Calculated properties

Compound & Symmetry & Case & Theory & Remark & ΔE$_{sub}$ [eV] \\
\hline
chalcopyrite ZnSnAs$_{2}$ & - & Pd at the Sn position, 1 in 8 & hybrid DFT (HSE06) & doubtful & 1.6 \\
Zr2TaWC4 & P2/m & Nb substituting for Ta, 1 in 4 & hybrid DFT (HSE06) & - & 0.2 \\
rhombohedral Al$_{4}$C$_{3}$ & R$\bar{3}$m, no. 166 & F at the C position (6-fold site), 1 in 21 & rev-vdW-DF2 & doubtful: it includes the strain energy of another functional's geometry & -0.9 \\
Ga6 Hf1 Mo1 & P4/mmm, no. 123 & Ta at the Hf position, 1 in 4 & PET-OMat-S (machine-learned potential) & - & 0.9 \\
A15 Ta$_{3}$Sn & - & Ir at the Sn position, 1 in 8 & PET-OMat-S (machine-learned potential) & - & -1.4 \\
Fe5Co3 & R-3m & Zn substituting for Fe (next to 5 Co and 3 Fe), 1 in 20 & r2SCAN+rVV10 & doubtful: it includes the strain energy of another functional's geometry & 0.7 \\
ScVO4 & C2/c & Ir substituting for V, 1 in 4 & hybrid DFT (HSE06) & doubtful: it includes the strain energy of another functional's geometry & 7.8 \\
Si1 Ta2 & I4/mcm, no. 140 & Ir at the Si position, 1 in 8 & optB88-vdW & doubtful: it includes the strain energy of another functional's geometry & 0.0 \\
In3Ga2AlN6 & P2 & P substituting for N (next to 2 Ga and 2 In), 1 in 12 & BEEF-vdW & doubtful: it includes the strain energy of another functional's geometry & 1.1 \\
Hf1 O3 Sr1 & Cmcm, no. 63 & Mg at the Sr position (4-fold site), 1 in 8 & r2SCAN+D3(BJ) & - & 2.3 \\
Ca3Mg4Sc & P4/mmm & Eu substituting for Ca (next to 5 Ca, 8 Mg and 1 Sc), 1 in 12 & DFT-PBEsol & - & 0.0 \\
YRu2GeP & I4mm & Cu substituting for Ru, 1 in 10 & DFT-PBEsol & - & 1.3 \\
Mo1 S3 Se1 Ta1 & Cm, no. 8 & I at the S position (site 1 of 3), 1 in 18 & DFT (r2SCAN) & doubtful: it includes the strain energy of another functional's geometry & 0.8 \\
N2 Si1 Sn1 Ti4 & P$\bar{6}$m2, no. 187 & B at the N position, 1 in 8 & MACE-MPA-0 (machine-learned potential) & - & 2.3 \\
Al1 Ga9 Mg2 & P4/mmm, no. 123 & Zn at the Ga position (site 1 of 4), 1 in 18 & optB86b-vdW & doubtful: it includes the strain energy of another functional's geometry & 0.0 \\
KLaO2 & P63/mmc & Au substituting for K, 1 in 8 & DFT (r2SCAN) & - & 2.8 \\